DFT results

Li2 Sb1 Se4 Y1 [P2/m] by PET-OMAD-S (machine-learned potential) -> volume per atom 22.4 Å³ per atom
Al1 Co1 Ir1 Sc1 [F-43m] by DFT (r2SCAN) -> volume per atom 14.1 Å³ per atom